Relaxed structures from a DFT study of Zn substituting for Al at the Σ3 (111)[1-10] symmetric tilt grain boundary in CsCl-type RhAl

They can include metastable forms and reference structures, such as a clean host or a free molecule. Learned potentials proposed many of the starting structures, and made any amorphous part.

A periodic cell (Al63Rh64Zn), relaxed in r2SCAN:
128
Lattice="11.9142 0 0 0 11.9142 0 0 0 11.9142" pbc="T T T"
Rh 5.96 0.001 0.002
Rh 8.931 0.001 0.002
Rh 5.96 2.978 0.002
Rh 8.931 2.977 0.002
Rh 0 5.96 0.002
Rh 2.977 5.96 0.002
Rh 5.956 5.957 0.001
Rh 8.935 5.957 0.001
Rh 0 8.932 0.002
Rh 2.977 8.932 0.002
Rh 5.956 8.936 0.001
Rh 8.935 8.936 0.001
Zn 1.489 1.489 1.49
Al 4.452 1.489 1.49
Al 7.445 1.489 1.49
Al 10.439 1.489 1.49
Al 1.489 4.453 1.49
Al 4.465 4.466 1.49
Al 7.446 4.468 1.49
Al 10.426 4.466 1.49
Al 1.488 7.446 1.49
Al 4.466 7.446 1.49
Al 7.445 7.446 1.49
Al 10.425 7.446 1.49
Al 1.488 10.439 1.49
Al 4.465 10.426 1.49
Al 7.445 10.425 1.49
Al 10.426 10.426 1.49
Rh 5.959 0.001 2.978
Rh 8.931 0.001 2.978
Rh 2.991 2.991 2.993
Rh 5.96 2.978 2.978
Rh 8.931 2.977 2.978
Rh 11.9 2.992 2.993
Rh 0 5.96 2.978
Rh 2.977 5.96 2.978
Rh 5.956 5.957 2.979
Rh 8.935 5.957 2.979
Rh 0 8.932 2.978
Rh 2.977 8.932 2.978
Rh 5.956 8.936 2.979
Rh 8.935 8.936 2.979
Rh 2.991 11.901 2.992
Rh 11.9 11.901 2.992
Al 1.488 1.489 4.454
Al 4.466 1.489 4.467
Al 7.446 1.489 4.468
Al 10.426 1.489 4.467
Al 1.488 4.466 4.467
Al 4.464 4.465 4.466
Al 7.446 4.467 4.467
Al 10.427 4.465 4.466
Al 1.488 7.446 4.468
Al 4.466 7.446 4.467
Al 7.445 7.446 4.468
Al 10.425 7.446 4.467
Al 1.488 10.426 4.467
Al 4.464 10.427 4.465
Al 7.445 10.425 4.467
Al 10.427 10.427 4.465
Rh 0 0.001 5.961
Rh 2.977 0.001 5.961
Rh 5.956 0 5.958
Rh 8.935 0 5.958
Rh 0 2.978 5.961
Rh 2.977 2.978 5.961
Rh 5.956 2.978 5.958
Rh 8.935 2.978 5.958
Rh -0.001 5.957 5.958
Rh 2.978 5.957 5.958
Rh 5.955 5.956 5.957
Rh 8.935 5.956 5.957
Rh -0.001 8.936 5.958
Rh 2.978 8.936 5.958
Rh 5.955 8.936 5.957
Rh 8.935 8.936 5.957
Al 1.488 1.489 7.447
Al 4.467 1.489 7.447
Al 7.445 1.489 7.447
Al 10.424 1.489 7.447
Al 1.488 4.468 7.447
Al 4.466 4.467 7.447
Al 7.445 4.468 7.447
Al 10.425 4.467 7.447
Al 1.488 7.446 7.447
Al 4.467 7.446 7.447
Al 7.445 7.446 7.447
Al 10.424 7.446 7.447
Al 1.488 10.425 7.447
Al 4.466 10.425 7.447
Al 7.445 10.424 7.447
Al 10.425 10.426 7.447
Rh 0 0.001 8.933
Rh 2.977 0.001 8.933
Rh 5.956 0 8.936
Rh 8.935 0 8.936
Rh 0 2.977 8.933
Rh 2.976 2.977 8.933
Rh 5.956 2.978 8.936
Rh 8.935 2.978 8.936
Rh -0.001 5.957 8.936
Rh 2.978 5.957 8.936
Rh 5.955 5.956 8.937
Rh 8.935 5.956 8.937
Rh -0.001 8.936 8.936
Rh 2.978 8.936 8.936
Rh 5.955 8.936 8.937
Rh 8.935 8.936 8.937
Al 1.488 1.489 10.44
Al 4.465 1.489 10.427
Al 7.445 1.489 10.426
Al 10.426 1.489 10.427
Al 1.488 4.466 10.427
Al 4.464 4.465 10.428
Al 7.445 4.467 10.426
Al 10.427 4.465 10.428
Al 1.488 7.446 10.426
Al 4.466 7.446 10.427
Al 7.445 7.446 10.425
Al 10.425 7.446 10.426
Al 1.488 10.426 10.427
Al 4.464 10.427 10.428
Al 7.445 10.425 10.427
Al 10.427 10.427 10.428
Rh 2.991 2.991 11.902
Rh 11.9 2.991 11.902
Rh 2.991 11.901 11.901
Rh 11.9 11.901 11.901

A periodic cell (Al55Rh56Zn), relaxed in r2SCAN with the first 20 atoms held:
112
Lattice="8.4246 0 0 4.2123 7.2959 0 0 0 24.8671" pbc="T T T"
Rh 2.106 1.216 0
Rh 6.318 1.216 0
Rh 4.212 4.864 0
Rh 8.425 4.864 0
Al 0 0 1.223
Al 4.212 0 1.223
Al 2.106 3.648 1.223
Al 6.318 3.648 1.223
Rh 4.212 2.432 1.934
Rh 8.425 2.432 1.934
Rh 6.318 6.08 1.934
Rh 10.531 6.08 1.934
Rh 4.212 2.432 22.933
Rh 8.425 2.432 22.933
Rh 6.318 6.08 22.933
Rh 10.531 6.08 22.933
Al 0 0 23.644
Al 4.212 0 23.644
Al 2.106 3.648 23.644
Al 6.318 3.648 23.644
Al 2.106 1.216 2.714
Al 6.318 1.216 2.713
Al 4.212 4.864 2.714
Al 8.424 4.864 2.713
Rh -0.001 0 3.68
Rh 4.212 0 3.678
Rh 2.106 3.647 3.678
Rh 6.317 3.647 3.678
Al 4.212 2.431 4.483
Al 8.424 2.431 4.484
Al 6.317 6.079 4.483
Al 10.53 6.079 4.483
Rh 2.105 1.215 5.362
Rh 6.317 1.215 5.362
Rh 4.211 4.862 5.362
Rh 8.424 4.863 5.358
Al 2.105 3.646 6.221
Al 6.318 3.646 6.221
Al 4.211 7.293 6.228
Al 8.423 7.293 6.221
Rh 4.211 2.428 7.077
Rh 8.423 2.431 7.075
Rh 6.32 6.075 7.075
Rh 10.527 6.075 7.075
Al 2.103 1.211 7.964
Al 6.318 1.211 7.964
Al 4.211 4.861 7.964
Al 8.423 4.86 7.959
Rh 4.211 7.291 8.746
Rh 6.321 3.646 8.756
Rh 10.525 3.646 8.756
Rh 8.423 7.286 8.756
Al 4.211 2.426 9.731
Al 8.423 2.409 9.741
Al 6.302 6.083 9.741
Al 10.544 6.083 9.741
Rh 2.123 1.221 10.501
Rh 6.299 1.221 10.501
Rh 4.211 4.838 10.501
Rh 8.423 4.858 10.499
Al 2.103 3.643 11.213
Al 6.318 3.643 11.213
Al 8.423 7.288 11.212
Zn 4.21 7.29 11.257
Rh 4.21 2.432 12.448
Rh 8.422 2.489 12.456
Rh 6.367 6.05 12.456
Rh 10.478 6.05 12.456
Al 4.21 7.289 13.601
Al 6.317 3.643 13.653
Al 10.527 3.643 13.653
Al 8.422 7.288 13.653
Rh 2.101 1.208 14.358
Rh 6.319 1.208 14.358
Rh 4.21 4.861 14.358
Rh 8.422 4.858 14.374
Al 4.21 2.426 15.137
Al 8.422 2.423 15.137
Al 6.313 6.076 15.137
Al 10.531 6.076 15.137
Rh 2.104 3.643 16.11
Rh 6.316 3.643 16.11
Rh 4.21 7.291 16.091
Rh 8.422 7.291 16.11
Al 2.103 1.211 16.904
Al 6.317 1.211 16.904
Al 4.21 4.86 16.904
Al 8.422 4.859 16.912
Rh 4.21 2.428 17.789
Rh 8.423 2.426 17.789
Rh 6.315 6.077 17.789
Rh 10.53 6.077 17.789
Al 2.105 3.645 18.647
Al 6.316 3.645 18.647
Al 4.211 7.293 18.64
Al 8.423 7.294 18.647
Rh 2.105 1.214 19.504
Rh 6.317 1.214 19.504
Rh 4.211 4.862 19.504
Rh 8.423 4.862 19.505
Al 4.211 2.431 20.385
Al 8.424 2.43 20.385
Al 6.317 6.079 20.385
Al 10.53 6.079 20.385
Rh 2.105 3.647 21.188
Rh 6.318 3.647 21.188
Rh 4.211 7.295 21.186
Rh 8.424 7.295 21.188
Al 2.106 1.216 22.155
Al 6.318 1.216 22.155
Al 4.212 4.864 22.155
Al 8.424 4.864 22.156

A periodic cell (Al55Rh56Zn), relaxed in r2SCAN with the first 20 atoms held:
112
Lattice="8.4246 0 0 4.2123 7.2959 0 0 0 24.8671" pbc="T T T"
Rh 2.106 1.216 0
Rh 6.318 1.216 0
Rh 4.212 4.864 0
Rh 8.425 4.864 0
Al 0 0 1.223
Al 4.212 0 1.223
Al 2.106 3.648 1.223
Al 6.318 3.648 1.223
Rh 4.212 2.432 1.934
Rh 8.425 2.432 1.934
Rh 6.318 6.08 1.934
Rh 10.531 6.08 1.934
Rh 4.212 2.432 22.933
Rh 8.425 2.432 22.933
Rh 6.318 6.08 22.933
Rh 10.531 6.08 22.933
Al 0 0 23.644
Al 4.212 0 23.644
Al 2.106 3.648 23.644
Al 6.318 3.648 23.644
Al 2.106 1.216 2.714
Al 6.318 1.216 2.714
Al 4.212 4.864 2.714
Al 8.424 4.864 2.713
Rh -0.001 -0.001 3.676
Rh 4.212 0 3.677
Rh 2.106 3.648 3.678
Rh 6.318 3.647 3.677
Al 4.212 2.431 4.487
Al 8.424 2.431 4.482
Al 6.318 6.079 4.482
Al 10.53 6.079 4.482
Rh 2.103 1.213 5.358
Rh 6.32 1.213 5.358
Rh 4.211 4.865 5.358
Rh 8.424 4.862 5.36
Al 2.105 3.645 6.22
Al 6.317 3.645 6.22
Al 4.211 7.294 6.219
Al 8.423 7.294 6.22
Rh 4.211 2.429 7.057
Rh 8.423 2.425 7.071
Rh 6.314 6.078 7.071
Rh 10.533 6.078 7.071
Al 2.113 1.216 7.968
Al 6.309 1.216 7.968
Al 4.211 4.85 7.969
Al 8.423 4.86 7.965
Rh 4.211 7.291 8.75
Rh 6.335 3.653 8.751
Rh 10.511 3.653 8.752
Rh 8.423 7.271 8.751
Zn 4.211 2.427 9.733
Al 8.423 2.43 9.724
Al 6.32 6.073 9.724
Al 10.526 6.073 9.724
Rh 2.081 1.198 10.52
Rh 6.34 1.198 10.52
Rh 4.211 4.886 10.522
Rh 8.423 4.859 10.531
Al 4.21 0.016 11.2
Al 2.122 3.632 11.201
Al 6.298 3.632 11.201
Al 4.21 7.291 11.207
Rh 8.422 2.435 12.443
Rh 6.319 6.078 12.444
Rh 10.525 6.078 12.444
Rh 4.21 2.432 12.472
Al 6.318 3.643 13.648
Al 10.526 3.643 13.648
Al 8.422 7.288 13.648
Al 4.21 7.29 13.652
Rh 2.101 1.209 14.365
Rh 6.318 1.209 14.365
Rh 4.21 4.861 14.365
Rh 8.422 4.858 14.363
Al 4.21 2.427 15.136
Al 8.422 2.427 15.141
Al 6.316 6.074 15.141
Al 10.528 6.074 15.141
Rh 2.104 3.643 16.107
Rh 6.317 3.643 16.107
Rh 4.21 7.291 16.109
Rh 8.422 7.291 16.107
Al 2.104 1.212 16.909
Al 6.316 1.212 16.909
Al 4.21 4.859 16.909
Al 8.422 4.86 16.91
Rh 4.21 2.428 17.789
Rh 8.423 2.428 17.791
Rh 6.317 6.076 17.791
Rh 10.529 6.076 17.791
Al 2.105 3.645 18.648
Al 6.317 3.645 18.648
Al 4.211 7.293 18.648
Al 8.423 7.293 18.647
Rh 2.105 1.214 19.506
Rh 6.317 1.214 19.506
Rh 4.211 4.862 19.506
Rh 8.423 4.862 19.506
Al 4.211 2.431 20.386
Al 8.424 2.431 20.386
Al 6.318 6.079 20.386
Al 10.53 6.079 20.386
Rh -0.001 -0.001 21.188
Rh 4.212 -0.001 21.188
Rh 2.106 3.647 21.188
Rh 6.318 3.647 21.188
Al 2.106 1.216 22.156
Al 6.318 1.216 22.156
Al 4.212 4.864 22.156
Al 8.424 4.864 22.156

A slab (Al55Rh56Zn), relaxed in r2SCAN with the first 20 atoms held:
112
Lattice="8.4246 0 0 4.2123 7.2959 0 0 0 36.31" pbc="T T F"
Rh 4.208 2.438 16.63
Rh 8.42 2.438 16.63
Rh 6.314 6.086 16.63
Rh 10.526 6.086 16.63
Al 4.208 0.006 17.323
Al 8.421 0.006 17.323
Al 6.314 3.654 17.323
Al 10.527 3.654 17.323
Rh 2.102 1.222 18.542
Rh 6.314 1.222 18.542
Rh 4.208 4.87 18.542
Rh 8.42 4.87 18.542
Al 4.208 0.006 19.759
Al 8.421 0.006 19.759
Al 6.314 3.654 19.759
Al 10.527 3.654 19.759
Rh 4.208 2.438 20.448
Rh 8.42 2.438 20.448
Rh 6.314 6.086 20.448
Rh 10.526 6.086 20.448
Rh 4.209 2.438 6.5
Rh 8.421 2.438 6.5
Rh 6.315 6.086 6.5
Rh 10.527 6.086 6.5
Al 4.209 0.007 7.134
Al 8.421 0.007 7.134
Al 6.315 3.655 7.134
Al 10.527 3.655 7.134
Rh 2.102 1.222 8.091
Rh 6.315 1.222 8.091
Rh 4.209 4.87 8.091
Rh 8.421 4.87 8.091
Al 4.209 2.439 8.887
Al 8.421 2.439 8.887
Al 6.315 6.087 8.887
Al 10.527 6.087 8.887
Rh 4.208 0.006 9.799
Rh 8.421 0.006 9.799
Rh 6.315 3.654 9.799
Rh 10.527 3.654 9.799
Al 2.102 1.222 10.591
Al 6.315 1.222 10.591
Al 4.208 4.87 10.591
Al 8.421 4.87 10.591
Rh 4.208 2.438 11.499
Rh 8.421 2.438 11.499
Rh 6.314 6.086 11.499
Rh 10.527 6.086 11.499
Al 4.208 0.005 12.319
Al 8.421 0.005 12.32
Al 6.314 3.653 12.319
Al 10.527 3.653 12.319
Rh 2.102 1.222 13.198
Rh 6.314 1.222 13.198
Rh 4.208 4.87 13.198
Rh 8.421 4.87 13.198
Al 4.208 2.437 14.073
Al 8.42 2.437 14.073
Al 6.314 6.085 14.073
Al 10.526 6.085 14.073
Rh 4.208 0.005 14.877
Rh 8.42 0.005 14.877
Rh 6.314 3.653 14.877
Rh 10.526 3.653 14.877
Al 2.102 1.222 15.833
Al 6.314 1.222 15.833
Al 4.208 4.87 15.833
Al 8.42 4.869 15.833
Al 2.101 1.221 21.247
Al 6.314 1.221 21.247
Al 4.208 4.87 21.247
Al 8.42 4.87 21.247
Rh 4.208 0.006 22.201
Rh 8.42 0.005 22.203
Rh 6.314 3.653 22.201
Rh 10.527 3.653 22.201
Al 4.208 2.437 23.014
Al 8.42 2.437 23.013
Al 6.313 6.086 23.013
Al 10.527 6.086 23.013
Rh 2.1 1.221 23.877
Rh 6.315 1.221 23.877
Rh 4.208 4.871 23.877
Rh 8.42 4.869 23.877
Al 4.208 0.005 24.75
Al 8.42 0.005 24.765
Al 6.314 3.653 24.751
Al 10.526 3.653 24.751
Rh 4.208 2.438 25.59
Rh 8.42 2.441 25.589
Rh 6.316 6.085 25.589
Rh 10.524 6.085 25.589
Al 2.102 1.222 26.474
Al 6.313 1.222 26.474
Al 4.208 4.869 26.474
Al 8.42 4.87 26.476
Rh 4.208 0 27.256
Rh 8.42 0.007 27.259
Rh 6.32 3.659 27.256
Rh 10.519 3.659 27.256
Al 4.207 2.439 28.306
Al 8.42 2.427 28.303
Al 6.303 6.092 28.301
Al 10.536 6.092 28.301
Rh 2.124 1.236 28.951
Rh 6.291 1.236 28.951
Rh 4.207 4.845 28.951
Rh 8.42 4.872 28.97
Al 6.321 3.659 29.805
Al 10.518 3.659 29.805
Al 8.42 7.294 29.804
Zn 8.42 0.007 29.869

A slab (Al55Rh56Zn), relaxed in r2SCAN with the first 20 atoms held:
112
Lattice="8.4246 0 0 4.2123 7.2959 0 0 0 36.31" pbc="T T F"
Rh 4.208 2.438 16.63
Rh 8.42 2.438 16.63
Rh 6.314 6.086 16.63
Rh 10.526 6.086 16.63
Al 4.208 0.006 17.323
Al 8.421 0.006 17.323
Al 6.314 3.654 17.323
Al 10.527 3.654 17.323
Rh 2.102 1.222 18.542
Rh 6.314 1.222 18.542
Rh 4.208 4.87 18.542
Rh 8.42 4.87 18.542
Al 4.208 0.006 19.759
Al 8.421 0.006 19.759
Al 6.314 3.654 19.759
Al 10.527 3.654 19.759
Rh 4.208 2.438 20.448
Rh 8.42 2.438 20.448
Rh 6.314 6.086 20.448
Rh 10.526 6.086 20.448
Rh 4.208 2.437 6.501
Rh 8.42 2.437 6.501
Rh 6.314 6.085 6.501
Rh 10.526 6.085 6.501
Al 4.208 0.006 7.135
Al 8.42 0.006 7.135
Al 6.314 3.654 7.135
Al 10.526 3.654 7.135
Rh 2.102 1.222 8.092
Rh 6.314 1.222 8.092
Rh 4.208 4.87 8.092
Rh 8.42 4.87 8.092
Al 4.208 2.438 8.888
Al 8.42 2.438 8.888
Al 6.314 6.086 8.888
Al 10.526 6.086 8.888
Rh 4.208 0.005 9.799
Rh 8.42 0.005 9.799
Rh 6.314 3.653 9.799
Rh 10.526 3.653 9.799
Al 2.102 1.221 10.591
Al 6.314 1.221 10.591
Al 4.208 4.869 10.591
Al 8.42 4.869 10.591
Rh 4.208 2.438 11.5
Rh 8.42 2.438 11.5
Rh 6.314 6.085 11.5
Rh 10.526 6.085 11.5
Al 4.208 0.005 12.32
Al 8.42 0.005 12.32
Al 6.314 3.653 12.32
Al 10.526 3.653 12.32
Rh 2.102 1.222 13.198
Rh 6.314 1.221 13.198
Rh 4.208 4.869 13.198
Rh 8.42 4.869 13.198
Al 4.208 2.437 14.073
Al 8.42 2.437 14.073
Al 6.314 6.085 14.073
Al 10.526 6.085 14.073
Rh 4.208 0.005 14.877
Rh 8.42 0.005 14.877
Rh 6.314 3.653 14.877
Rh 10.526 3.653 14.877
Al 2.102 1.222 15.834
Al 6.314 1.221 15.834
Al 4.208 4.87 15.833
Al 8.42 4.869 15.834
Al 2.102 1.222 21.249
Al 6.314 1.222 21.249
Al 4.208 4.869 21.248
Al 8.42 4.87 21.248
Rh 4.208 0.005 22.201
Rh 8.42 0.005 22.199
Rh 6.314 3.653 22.201
Rh 10.526 3.653 22.201
Al 4.208 2.437 23.021
Al 8.42 2.437 23.013
Al 6.314 6.085 23.013
Al 10.526 6.085 23.013
Rh 2.1 1.22 23.875
Rh 6.316 1.22 23.875
Rh 4.208 4.872 23.875
Rh 8.42 4.87 23.878
Al 4.208 0.007 24.754
Al 8.42 0.006 24.752
Al 6.313 3.653 24.754
Al 10.527 3.653 24.754
Rh 4.208 2.439 25.579
Rh 8.42 2.436 25.584
Rh 6.311 6.088 25.584
Rh 10.529 6.088 25.584
Al 2.108 1.226 26.482
Al 6.307 1.226 26.482
Al 4.208 4.862 26.482
Al 8.42 4.87 26.478
Rh 8.42 0.007 27.251
Rh 6.324 3.661 27.258
Rh 10.516 3.661 27.258
Rh 8.42 7.291 27.258
Zn 4.208 2.439 28.326
Al 8.42 2.439 28.299
Al 6.314 6.087 28.299
Al 10.526 6.087 28.299
Rh 2.078 1.21 28.972
Rh 6.337 1.21 28.972
Rh 4.208 4.898 28.972
Rh 8.42 4.871 28.967
Al 4.208 0.023 29.799
Al 8.42 0.008 29.808
Al 2.114 3.647 29.799
Al 6.302 3.647 29.798

A slab (Al55Rh56Zn), relaxed in r2SCAN with the first 20 atoms held:
112
Lattice="8.4246 0 0 4.2123 7.2959 0 0 0 36.31" pbc="T T F"
Rh 4.208 2.438 16.63
Rh 8.42 2.438 16.63
Rh 6.314 6.086 16.63
Rh 10.526 6.086 16.63
Al 4.208 0.006 17.323
Al 8.421 0.006 17.323
Al 6.314 3.654 17.323
Al 10.527 3.654 17.323
Rh 2.102 1.222 18.542
Rh 6.314 1.222 18.542
Rh 4.208 4.87 18.542
Rh 8.42 4.87 18.542
Al 4.208 0.006 19.759
Al 8.421 0.006 19.759
Al 6.314 3.654 19.759
Al 10.527 3.654 19.759
Rh 4.208 2.438 20.448
Rh 8.42 2.438 20.448
Rh 6.314 6.086 20.448
Rh 10.526 6.086 20.448
Rh 4.206 2.433 6.488
Rh 8.418 2.5 6.51
Rh 6.369 6.048 6.51
Rh 10.468 6.048 6.51
Zn 8.418 0.002 7.035
Al 4.206 0.008 7.148
Al 2.106 3.646 7.148
Al 6.306 3.646 7.148
Rh 2.099 1.218 8.096
Rh 6.312 1.218 8.096
Rh 4.206 4.866 8.095
Rh 8.418 4.865 8.113
Al 4.206 2.434 8.877
Al 8.418 2.426 8.889
Al 6.305 6.086 8.889
Al 10.532 6.086 8.889
Rh 4.206 0.002 9.807
Rh 8.418 0.002 9.81
Rh 6.312 3.65 9.807
Rh 10.525 3.65 9.807
Al 2.1 1.218 10.589
Al 6.313 1.218 10.589
Al 4.206 4.866 10.589
Al 8.419 4.866 10.596
Rh 4.207 2.435 11.501
Rh 8.419 2.438 11.504
Rh 6.315 6.082 11.504
Rh 10.523 6.082 11.504
Al 4.207 0.004 12.322
Al 8.419 0.003 12.311
Al 6.312 3.65 12.322
Al 10.526 3.65 12.322
Rh 2.1 1.22 13.2
Rh 6.313 1.22 13.2
Rh 4.207 4.868 13.2
Rh 8.419 4.868 13.203
Al 4.207 2.436 14.071
Al 8.419 2.435 14.073
Al 6.313 6.084 14.073
Al 10.526 6.084 14.073
Rh 4.207 0.005 14.879
Rh 8.42 0.004 14.877
Rh 6.313 3.652 14.879
Rh 10.526 3.652 14.879
Al 2.101 1.221 15.832
Al 6.314 1.221 15.832
Al 4.207 4.869 15.832
Al 8.42 4.869 15.833
Al 2.102 1.222 21.247
Al 6.314 1.221 21.247
Al 4.208 4.87 21.247
Al 8.42 4.869 21.247
Rh 4.208 0.005 22.202
Rh 8.42 0.005 22.202
Rh 6.314 3.653 22.202
Rh 10.526 3.653 22.202
Al 4.208 2.437 23.013
Al 8.42 2.437 23.013
Al 6.314 6.085 23.013
Al 10.526 6.085 23.013
Rh 2.101 1.221 23.878
Rh 6.314 1.221 23.878
Rh 4.208 4.869 23.878
Rh 8.42 4.869 23.878
Al 4.208 0.005 24.753
Al 8.42 0.005 24.753
Al 6.314 3.653 24.753
Al 10.526 3.653 24.753
Rh 4.208 2.437 25.588
Rh 8.42 2.437 25.588
Rh 6.314 6.084 25.588
Rh 10.526 6.084 25.588
Al 2.101 1.221 26.475
Al 6.314 1.221 26.476
Al 4.208 4.869 26.475
Al 8.42 4.869 26.476
Rh 4.208 0.005 27.26
Rh 8.42 0.005 27.26
Rh 6.314 3.653 27.26
Rh 10.526 3.653 27.26
Al 4.208 2.437 28.316
Al 8.42 2.437 28.316
Al 6.314 6.085 28.316
Al 10.526 6.085 28.316
Rh 2.101 1.222 28.96
Rh 6.314 1.222 28.96
Rh 4.208 4.87 28.96
Rh 8.42 4.87 28.96
Al 4.208 0.005 29.818
Al 8.42 0.005 29.818
Al 6.314 3.653 29.818
Al 10.526 3.653 29.818
